First-principles data

RuCp adsorbed on Al-terminated RuAl(100) precovered with 7.4 Al per nm² (A = 1.07 nm²) was studied in optB88-vdW//rev-vdW-DF2 (remark: the same calculation in rev-vdW-DF2 missed its lab check on clean surfaces), where its formation energy (against Ru(s), CH4(g) and H2(g)) equals 3.63 eV and its change in adsorption energy from the clean surface (positive if weaker) equals -1.05 eV. CH₂CH₂OH on Ir(111) with 2.5 Me-amd nm⁻² preadsorbed (1.61 nm² cell, Me-amd: N,N'-dimethylacetamidinate) was studied in rev-vdW-DF2 (remark: this method missed its lab check on clean surfaces), where its formation energy (against CH4(g), H2O(g) and H2(g)) equals 1.52 eV. Within HISS, the H interstitial near the SiO₂/4H-SiC(11-20) interface (0.1 Å into the amorphous SiO2 from interface 1, bonded to 1 C at charge +1, bonded to 2 Si at charge -1, Fermi level at the VBM of 4H-SiC, against H2 molecules) (remark: one site in one model; its depth differs with its charge; not checked against measurements) is found to have a formation energy (charge -1) of 4.46 eV. C2 adsorbed on Mo(321) with an O precoverage of 18.9 nm⁻² (A = 1.11 nm²) was studied in optB88-vdW//rev-vdW-DF2 (remark: the same calculation in rev-vdW-DF2 missed its lab check on clean surfaces; the surface itself rearranges; the layer rearranges into a higher form than its reference, and a lower one may exist; an adsorbed state may be short-lived; the layer has a lower arrangement that the search missed; may include a further rebuilding of the surface), where its formation energy (against CH4(g) and H2(g)) equals 5.25 eV and its change in adsorption energy from the clean surface (positive if weaker) equals 3.50 eV.